DFT results

Crystal, Space group, Case, Theory, Result
tetragonal Sr₂NiO₃I, P4/nmm, -, AM05, computed electronic band gap 0.00 eV
cubic Ba₂MgSeO₆, Fm3̄m, "+2.4% biaxial strain in the (001) plane, other dimensions held", DFT (r2SCAN), "median energy of optical transitions 9.555 eV; elastic strain energy 11.36 meV atom⁻¹; average in-plane normal stress (+ tensile, − compressive) 6.067 GPa"